Simulation summary

At the r2SCAN+rVV10 level, the band of the Si-O stretch of OH bonded to Si (mixed with the bend of OH bonded to Si; motion of the slab's own bonds; the higher in wavenumber of 2 such; one mode per cell) at the reacting site before the step O-SiMe3* + SiH2(NEt2)2 → O-SiH2(NEt2)* + SiMe3(NEt2) (earlier: SiMe3(NMe2) binds at O-H and loses NMe2 as HNMe2) on α-cristobalite SiO₂(101) slab bearing 4.9 single silanols (≡Si-OH) per square nanometer of surface (1.6 nm² per periodic cell) (remark: such values missed their lab check in r2SCAN+rVV10) shows a harmonic wavenumber of 952 cm-1.
At the LAK on r2SCAN geometries level, an O atom (bonded to 3 Ga; 3.95 Å from the defect) at interstitial H (charge +1; as a hydroxyl; nearest metals Zn at 2.4 Å, Zn at 2.4 Å, Zn at 2.6 Å, Ga at 2.7 Å and Zn at 2.7 Å) in a-Ga-Zn-O (cation ratio Ga:Zn = 1:1) (remark: such values missed their lab check; a learned potential made the glass; includes a lasting rearrangement of the glass) shows a quadrupole coupling C_Q of ¹⁷O of 5.93 MHz.
At the DFT (r2SCAN) level, a Ga atom (bonded to 4 O; 3.69 Å from the defect) at interstitial H (charge +1; as a hydroxyl; nearest metals Ga at 2.4 Å, Ga at 2.5 Å, Ga at 2.9 Å, Ga at 3.1 Å and Zn at 3.3 Å) in amorphous Ga-Zn oxide (Ga:Zn = 5:1) (remark: not checked against measurements; a learned potential made the glass; without the cell's charged background, about 0.2 eV higher per unit of positive charge; with the core hole its sign may differ) shows an initial-state Ga 1s binding-energy shift (relative to its element's mean in the defect-free film) of 0.40 eV and an initial-state Ga 1s binding-energy shift (relative to the same atom without the defect) of 0.01 eV.
At the hybrid DFT (HSE06) level, interstitial H near the interface of HfSiO4 on Si(001) (0.1 Å into the amorphous HfSiO4 from interface 2, the lower (001) face of Si against HfSiO4, bonded to 2 Si at charge +1, bonded to 1 Si at charge -1) (remark: one site in one model) shows a net spin moment (charge state -1) of 0.00 μB, a length of the H atom's shortest bond, to Si (charge state -1) of 1.491 Å and an intrinsic atomic orbital (IAO) charge of the H atom (charge state -1) of -0.14 e.
At the PBEsol ΔSCF on r2SCAN geometries level, an O atom (bonded to 1 Mo at 1.93 Å and 1 Hf at 1.98 Å with an angle of 111°; 2.4 Å from the defect's centre; 2.0 Å into the monoclinic HfO2(010) from the electrode's outer plane) at interstitial H (4.1 Å into the monoclinic HfO2(010) from the electrode's outer plane) in a stack of monoclinic HfO2(010) between Mo(110) electrodes with 5.6 more O per nm² (remark: atoms' shifts narrowly missed their lab check; one small model of the interface; includes a wider rearrangement of the stack; atoms move off their sites; the oxide's binding energies are probably too high) shows a core-level O 1s binding energy (from the Fermi level, calibrated to one measured line) of 529.79 eV.
At the r2SCAN + harmonic transition-state theory level, Cl migration by the interstitial mechanism in HfB2 (P6/mmm) (in the fastest direction, along [001]) (remark: not checked against measurements; most of the impurity would be trapped at vacancies, so a measured diffusivity would be lower) shows a log10 of the diffusivity in m²/s (100 °C) of -20.8, a log10 of the diffusivity in m²/s (400 °C) of -14.3, a log10 of the diffusivity in m²/s (800 °C) of -11.2, an activation energy of diffusion (Arrhenius slope at 400 °C) of 1.09 eV and a log10 of the diffusion prefactor D0 in m²/s (400 °C) of -6.1.
At the DFT (r2SCAN) level, V_O with added N near the a-SiO₂/a-InGaZnO₄ interface (model 2) (within non-crystalline InGaZnO₄, 1.2 Å from interface no. 1) (remark: one site in one model; the glass itself may hold the carrier; the defect moves or rebonds away from this site; includes a wider rearrangement of the stack; an unsure charge correction; its depth differs with its charge; the same calculation in HSE06 missed its lab check) shows a transition level above valence band of amorphous InGaZnO4 (+5/+4) of 0.71 eV.
At the DFT (r2SCAN) level, cleavage through a sheet of Ta on Mo sites in the (001) plane of moly disilicide (MoSi₂) (I4/mmm) (C11b structure, 2.44 Ta per nm² or 1 per 4 primitive cells of the plane, charge-neutral cell, cleaved between atomic planes 1.33 Å apart, Si-terminated on both sides, Ta at the relaxed surface after cleavage) shows a Bader charge of Ta of 0.93 e, a shortest Ta-Si distance of 2.572 Å and a height of Ta above the outermost host atom of -1.00 Å.
According to r2SCAN+rVV10, the reaction O-H* + Ti(C5Me5)(OMe)3 → O-Ti(C5Me5)(OMe)2* + MeOH (first ligand exchange) on hydroxylated Al₂O₃(0001) of the α phase, with 15.3 bridging OH groups per nm² (A_cell = 1.37 nm²) (remark: so low a frequency is only rough) has a lower bound on the transition state's imaginary frequency of 71 cm-1.
According to harmonic transition-state theory on RPBE//rev-vdW-DF2, *Al(CH₃)₃ decomposition to *Al(CH₃)₂ + *CH₃ over the Al-terminated (110) facet of Al₃Ta already covered by 17.9 Ta adatoms per nm² (slab cell with a surface area of 1.4 nm²) (remark: an adsorbed state may be short-lived; it may split as it lands; no saddle, as the path falls straight to the products) has a log10 of the forward rate constant in s⁻¹ (200 °C) of 10.0, a log10 of the forward rate constant in s⁻¹ (300 °C) of 10.5 and a log10 of the forward rate constant in s⁻¹ (400 °C) of 10.9.
According to RPBE on r2SCAN geometries, vacancy-mediated migration of Ti in dinickel silicide (Ni₂Si) (Pnma) (replacing nickel, paired with a nickel vacancy, b the shortest and c the longest axis) (remark: not checked against measurements; activation energies built on it missed their lab check) has a migration barrier (along [010]) of 1.51 eV, a upper bound on the migration barrier (within the (100) plane) of 1.74 eV, a upper bound on the migration barrier (in all three dimensions) of 1.74 eV and a top of the highest hop in which the guest moves (above the lowest guest-vacancy pair) of 1.09 eV.
At the LAK on r2SCAN geometries level, an In atom (bonded to 5 O; 2.52 Å from the defect) at interstitial H (charge +1; as a hydroxyl; nearest metals In at 2.5 Å, In at 2.6 Å, In at 2.8 Å, In at 2.9 Å and Ga at 3.1 Å) in amorphous indium gallium zinc oxide with an atomic ratio of In:Ga:Zn = 2:3:1 (remark: such values missed their lab check, which had only other elements; a learned potential made the glass) shows a quadrupole coupling C_Q of ¹¹⁵In of 246 MHz.
At the DD-PBE0 on HSE06 geometries level, W at an interstitial site in zinc blende Si₀.₅Ge₀.₅ (an ordered alloy, charge +1, spin 1/2, about C3v symmetry, nucleus: Ge with 4 Si at 2.40 Å, 4.92 Å from the atom with the most spin) (remark: sensitive to the k-mesh) shows a net spin on the atom (in its Voronoi cell) of 0.054 electrons.
At the harmonic transition-state theory on optB88-vdW//rev-vdW-DF2 level, the elementary step SiH₂I₂* → SiHI₂* + H* on RuSi(110) (CsCl structure, Ru/Si termination) precovered with 14.4 Si nm⁻² (slab cell with a surface area of 0.97 nm²) (remark: the same calculation in rev-vdW-DF2 missed its lab check on clean surfaces' barriers; the surface itself rearranges) shows a log10 of the forward rate constant in s⁻¹ (200 °C) of 7.5, a log10 of the forward rate constant in s⁻¹ (300 °C) of 8.4, a log10 of the forward rate constant in s⁻¹ (400 °C) of 9.0, a log10 of the backward rate constant in s⁻¹ (300 °C, per site at unit coverages) of 2.2 and a log10 of the reaction probability per collision from the gas (300 °C) of -3.1.
According to B3LYP-D4/C-PCM, the fourth transition structure for aqueous-phase cleavage of Si-N in SiF₃-NHSiH₃ by OH⁻ ion, as a cluster model of silicon nitride (4 further explicit waters, etchant at 1 mol/L, associative path; at this point: Si-N breaks) has a Si-N distance (bond to the leaving group) of 2.315 Å and a magnitude of the imaginary frequency of 173 cm-1.
According to hybrid DFT (HSE06), H at an interstitial site in α-germanium monoselenide (each chemical potential set to the energy per atom of the pure element) (remark: not checked against measurements) has a formation energy with Fermi level at valence band top (charge +1) of -0.07 eV.
At the RPBE on r2SCAN+rVV10 geometries level, a metal-ferroelectric-metal stack of (001)-oriented P4mm BaTiO₃ and Cr(001) electrodes at zero bias (16 cation planes thick, ending in TiO2 below and BaO above, bcc Cr strained to fit the film, abrupt single-domain model, polarized away from the top interface, reached by spontaneous reversal from the opposite polarity) (remark: the same calculation in HSE06 missed its lab check; carriers spilled into the film in r2SCAN+rVV10, so barriers and fields reflect a pinned band edge, not the interface; electrons in the film probably pin an interface's barrier) shows an electron barrier (interface that the polarization points away from) of -0.50 eV, an electron barrier (interface that the polarization points toward) of 0.02 eV, a hole barrier (interface that the polarization points away from) of 2.41 eV and a hole barrier (interface that the polarization points toward) of 1.90 eV.
At the DFT (PBEsol) level, an individual Ag adatom on a bare (-111)-oriented monoclinic HfO₂ substrate (remark: the same calculation in r2SCAN+rVV10 missed its lab check on metal adatoms) shows an adsorption energy from the free atom (negative if bound) of -0.766 eV.
According to spin-polarized r2SCAN+rVV10 on geometries relaxed without spin, the IrO₂/o-Hf₀.₅Zr₀.₅O₂/IrO₂ stack in short circuit ((001)-oriented Pca2_1 film, O-terminated (100) electrodes) (8 cation planes thick, ordered alloy, rutile IrO2 strained to fit the film, abrupt single-domain model, polarization counted from cubic fluorite, with 1/2 N added for each outermost cation at its top interface) (remark: not checked against measurements; an electrode reconstructed) has an energy difference between the polarities (polarized up minus down) of -0.20 J/m².
According to DFT (r2SCAN), an In atom (bonded to 6 O; 3.58 Å from the defect) at an O vacancy (charge 0; the missing O was bonded to 1 Ga and 2 Zn; nearest metals Zn at 1.5 Å, Ga at 1.7 Å, Zn at 1.9 Å, Ga at 3.2 Å and In at 3.6 Å) in amorphous indium gallium zinc oxide with an atomic ratio of In:Ga:Zn = 1:4:1 (remark: not checked against measurements; a learned potential made the glass; includes a lasting rearrangement of the glass; with the core hole its sign may differ) has an initial-state In 1s binding-energy shift (relative to its element's mean in the defect-free film) of -0.47 eV and an initial-state In 1s binding-energy shift (relative to the same atom without the defect) of 0.08 eV.
At the DFT (r2SCAN) level, a Zn atom (with a share of the trapped electrons; neighbours O at 2.03, 2.06 and 2.06 Å; nearest metal Zn at 2.45 Å; 2.31 Å from the defect) at interstitial H (charge -1; as a hydroxyl; nearest metals Zn at 2.3 Å, Zn at 2.5 Å, Zn at 2.5 Å, Zn at 2.6 Å and Zn at 2.9 Å) in amorphous indium gallium zinc oxide with an atomic ratio of In:Ga:Zn = 1:1:4 (remark: such values missed their lab check; a learned potential made the glass; metals trap two of the electrons, and in HSE06 such forms are almost never as stable as charge +1; includes a lasting rearrangement of the glass) shows a quadrupole coupling C_Q of ⁶⁷Zn of -13.0 MHz and a field-gradient asymmetry η of 0.27.
According to binary-encounter-Bethe (BEB) theory on Hartree-Fock orbitals with an ωB97M-V threshold, gaseous SePh2 (name: diphenylselenium) (remark: not checked against measurements) has an electron-impact ionization rate coefficient (Maxwellian electrons, kT = 2 eV) of 1.4e-15 m³/s, an electron-impact ionization rate coefficient (Maxwellian electrons, kT = 3 eV) of 8.7e-15 m³/s, an electron-impact ionization rate coefficient (Maxwellian electrons, kT = 5 eV) of 4.7e-14 m³/s and an electron-impact ionization rate coefficient (Maxwellian electrons, kT = 10 eV) of 2.2e-13 m³/s.
At the PBEsol with spin-orbit coupling level, an α-In2Se3-type monolayer of GaInSeTe2 (Te-Ga-Se-In-Te from the bottom) (relaxed from a polar start, fourfold metal below and sixfold above) (remark: not checked against measurements) shows a valence band maximum relative to the vacuum above (at Γ) of -5.025 eV and a conduction band minimum relative to the vacuum above (at Γ) of -4.870 eV.
According to rev-vdW-DF2//r2SCAN+rVV10, the ligand transfer F* + Si(CH3)3(NMe2) → NMe2* + SiF(CH3)3, which hands NMe2 to a top Zn atom (originally bonded to 5 F) on ZnF₂ surface with (110) orientation (1.65 nm² slab cell) (remark: not checked against measurements) has an adsorption energy before reaction (negative if bound) of -1.39 eV, a reaction energy (from the separated reactants to the separated products) of 0.04 eV, a reaction energy (from the separated reactants to the adsorbed products, before desorption) of -0.33 eV, a desorption energy of the gaseous product of 0.37 eV and a reaction energy (from the separated reactants to the separated products, in the surface's lowest form found) of -0.12 eV.
At the B3LYP-D4/C-PCM level, the first TS in the aqueous-phase, NH₃-promoted hydrolysis of the Si-N bond of silicon nitride modeled as the cluster Si(NH₂)(OH)₂-NHSiH₃ (3 further explicit waters, etchant at 1 mol/L, associative path; at this point: Si-O forms and H transfer) shows a Si-N distance (bond to the leaving group) of 1.722 Å, a magnitude of the imaginary frequency of 146 cm-1, a Si-O distance (forming bond) of 2.303 Å and an angle between the forming bond and the bond to the leaving group of 85 degrees.
According to B2GP-PLYP-D3(BJ)//ωB97X-D3(BJ), the gas-phase dissociative ionization e⁻ + CoCp(C4H6) → CoCp + 1,3-C4H6⁺ + 2 e⁻ (ligand: butadiene) (remark: not checked against measurements) has a thermochemical threshold energy at 0 K of 12.15 eV.
According to RPBE//rev-vdW-DF2, adsorbed SiH₂Cl on the Si-terminated tetragonal-phase WSi₂(112) slab with a preadsorbed N(CH₃)₂ coverage of 4.0 nm⁻² (slab cell with a surface area of 1.24 nm²) (remark: the same calculation in rev-vdW-DF2 missed its lab check on clean surfaces) has a formation energy (against SiH4(g), HCl(g) and H2(g)) of -0.20 eV and a change in adsorption energy from the clean surface (positive if weaker) of 1.00 eV.
According to RPBE on rescaled r2SCAN geometries, a free-standing 0.23 nm thick (112) film of Al3 Hf1 (I4/mmm) (D0₂₂ (tI8) phase, 1 atomic layer, temperature 300 K, current flowing along [1-10]) (remark: not checked against measurements; the relaxation wasn't fully converged; functionals differ widely on its moments) has a ballistic conductance per width of 1.25 G₀/nm, a ballistic conductance per cross-sectional area of 0.407 ×10¹⁵ S/m², a ratio to the bulk's ballistic conductance per area of 0.896 and a ratio to the bulk's conductivity (at the same constant relaxation time) of 0.413.
At the r2SCAN+rVV10 level, perovskite BaTiO₃ with 3 Ba replaced by Nd and 3 Ti by Al in a supercell of 8 formula units (one SQS supercell relaxed to zero stress, P1 symmetry, pseudocubic a ≤ b ≤ c) (remark: this method missed its lab check; the cell is polar, so this may be a frozen ferroelectric's response) shows a soft-mode frequency along a of 154 cm-1, a soft-mode frequency along b of 47 cm-1, a soft-mode frequency along c of 64 cm-1, a soft-mode share of the ionic permittivity along a of 0.23, a soft-mode share of the ionic permittivity along b of 0.45 and a soft-mode share of the ionic permittivity along c of 0.37.
According to PBE0-D3(BJ)/SMD//B3LYP-D4, the attack of HF₂⁻, accompanied by NH₄⁺, that cleaves the Si–N bond of Si(CH₃)(NH₂)₂-NHSiH₃ (a molecular model of SiCN) in water (associative mechanism, 3 additional explicit waters, preformed etchant complex at 1 mol/L) (remark: this method missed its lab check; the change with temperature is unreliable; probably overstates the barrier, as another protonated group would leave first; another path, with a much lower barrier, may be taken instead; ωB97M-V's Si-N barriers are far below those from measured etch rates) has a log10 of the Eyring rate per bond in s⁻¹ (80 °C, 1 mol/L of preassociated etchant) of 7.1.
At the r2SCAN+rVV10 level, the band of the in-plane vibration of H bonded to three Ir (mixed with the rock of CH2 bonded to two Ir; the higher in wavenumber of 2 such; one mode per cell) at the reacting site after the step Me* → CH2* + H* (earlier: Me is adsorbed alone) on Ir(111) with no preadsorbed species (1.0 nm² per periodic cell) (remark: such values missed their lab check in r2SCAN+rVV10; other bonds also changed, which the equation doesn't show; the product may have lower forms) shows a harmonic wavenumber of 715 cm-1 and a harmonic wavenumber with D in place of H of 507 cm-1.
According to RPBE//rev-vdW-DF2, the reaction SiClOCH3* → CH3O* + SiCl* on Si-terminated ZrSi2(021) (axes c < a < b) (remark: the barrier may be too low, as DFT didn't follow the whole path) has an activation barrier from the adsorbed reactant of 0.87 eV.